DFT results

An Al atom (bonded to 3 F, and to O of the surface) of intact adsorbed AlF3 on hydroxylated (0001) surface of α-Al2O3 with a bridging OH density of 15.3 nm⁻² (at a coverage of 0.73/nm²) was studied in HSE06 ΔSCF on r²SCAN+rVV10 geometries (remark: not checked against measurements), where its Al 2p3/2 CLS relative to Al coordinated to 3 F in an isolated AlF3 molecule equals -4.12 eV.
A surface Ti atom (bonded to 5 N, and to Cl of the adsorbate; 0.1 Å below the adsorbate-free surface's top heavy atom; one of 5 alike) beside intact adsorbed Si2Cl6 on bare, unpassivated (100) TiN (at a coverage of 0.86/nm²) was studied in r²SCAN+rVV10 (remark: partly dissociated, with a bond stretched by over 18%), where its d_min(Ti–N) equals 2.06 Å, its largest bonded Ti–N distance equals 2.13 Å and its interatomic distance of the Ti-Cl bond (substrate to adsorbate) equals 2.62 Å.
Within r²SCAN with HSE06 band edges, interstitial Zn in monoclinic ZrO2 (space group P21/c) (remark: a lower state may be missing) is found to have a zero-phonon transition energy for hole capture by the q = 0 defect of 3.79 eV, a Franck–Condon shift for hole capture at charge 0 of 0.96 eV, a mean phonon energy E_ph for capture of a hole by the 0 charge state of 63 meV, a lower bound on the electron–phonon coupling strength (Huang–Rhys S) for hole capture at defect charge 0 of 15.3, a ΔE_b (classical, nonradiative hole capture, q = 0) of 2.08 eV and an emission linewidth at room temperature for hole capture by the 0 charge state of 0.63 eV.
The (10-13) surface of VSi2 (space group P6222) (outer planes as cut: Si2/Si/V2/Si at depths of 0.0/0.3/0.6/1.0 Å) was studied in RPBE//rev-vdW-DF2 (remark: not checked against measurements), where its surface energy γ (at mid-range chemical potentials) equals 2.06 J/m2.
gaseous CoS2 (name: cobalt disulfide) was studied in binary-encounter-Bethe (BEB) theory on Hartree-Fock orbitals with an ωB97M-V threshold (remark: not checked against measurements; Hartree-Fock's electronic state may differ from DFT's; a ground state's spin is unsure), where its maximum total EI cross section equals 10.3 Å² and its E(σ_max) for electron-impact ionization equals 63 eV.
the reaction PH* → H* + P* on Ru/Si-terminated CsCl-type RuSi(110) was studied in r²SCAN+rVV10//rev-vdW-DF2 (remark: the same calculation in rev-vdW-DF2 missed its lab check), where its intrinsic activation energy of the surface step, from the adsorbed reactant equals 0.03 eV.
Within transition-state theory on r²SCAN+rVV10, 2,2,6,6-tetramethyl-3,5-heptanedione (enol) adsorbed on clean (110) facet of W (surface cell area 1.48 nm², p = 10 Pa) is found to have a log10 of the equilibrium fractional coverage of the molecular (non-dissociated) precursor state at 250 °C, ignoring its reactions of 0.0.
CH3CCCCH adsorbed on Mo(110) was studied in rev-vdW-DF2, where its d(C_ads–Mo_surf), shortest equals 2.19 Å, its C–H bond distance in the adsorbate equals 1.10 Å and its largest C-C bond length inside the adsorbate equals 1.52 Å.